First-principles data

According to harmonic transition-state theory on optB88-vdW//rev-vdW-DF2, the reaction TiCp(NH)Cl2* → Ti(HCl)CpNCl* on N/Ti-terminated TiN(100) (remark: the same calculation in rev-vdW-DF2 missed its lab check on barriers; only an estimate, as no saddle converged) has a log10 of the forward rate constant in s⁻¹ at 200 °C of -13.2, a log10 of the forward rate constant in s⁻¹ at 300 °C of -8.3, a log10 of the forward rate constant in s⁻¹ at 400 °C of -4.8 and a 300 °C reverse rate constant, log10(k/s⁻¹) of 13.1.
At the LC-ωPBE-D3(BJ)/SMD//B3LYP-D4 level, SiF3–OSi(OH)3 + H2O (aqueous Si–O cleavage assisted by H2SO4, SiO2 cluster model) (3 more waters included explicitly, 1 mol dm⁻³ etchant with its components already associated, proceeds associatively) (remark: this method missed its lab check; no saddle was found, so a constrained structure stands in for it) shows a G_rel of the 1st TS (forming Si–O bond, 25 °C, zero at separated reactants) of 25.8 kJ mol⁻¹.
At the scalar-relativistic LDA level, a free pair of neutral magnesium and cadmium atoms (lowest-energy state found, with respect to the isolated atoms) (remark: not checked against measurements) shows an interaction potential at an internuclear distance of 3 Å of -0.201 eV.
According to DFT-r2SCAN, a H interstitial defect (H_i) in 2H-moly disulfide (2H polytype, at the measured lattice, charge -1, atom: Mo with 6 S at 2.36 to 2.74 Å, 4.2 Å from the defect) has a net Bader charge on Mo in the ground state of 1.16 e and a shift in the QTAIM atomic charge of Mo from its value in the defect-free crystal of -0.08 e.
According to DFT-HSE06, one added water molecule (whole or as two hydroxyls) in amorphous In-Ga-Zn oxide (In:Ga:Zn = 1:2:1) (at a site beside a void where it rests at charge 0 as two hydroxyls, with O bonded to Ga at 1.88 Å, In at 2.18 Å, and O bonded to Ga at 1.90 Å, In at 2.33 Å) (remark: a learned potential made the glass; not checked against measurements, and a related check on crystals missed; one site in one model) has an energy difference ΔE (two hydroxyls minus intact molecule) of -0.60 eV.
According to r²SCAN-D4//ωB97X-D3(BJ), gas-phase negative ion formation via e⁻ + ClCO → CCl⁻ + O (remark: not checked against measurements) has a thermodynamic threshold (T = 0 K) of 6.04 eV.
According to ωB97M(2)//PBE0-D3(BJ), the gas-phase reaction AlCl2(OEt) → AlCl2(OH) + C2H4 (remark: not checked against measurements) has a reaction enthalpy at 298 K of 54.4 kJ mol⁻¹.
At the RPBE//rev-vdW-DF2 level, the reaction CH3CH(CH3)NCH* → CH3CH(CH2)NCH* + H* on Al/Co-terminated CoAl(110) shows a barrier height from the adsorbed reactant to the transition state of 1.13 eV.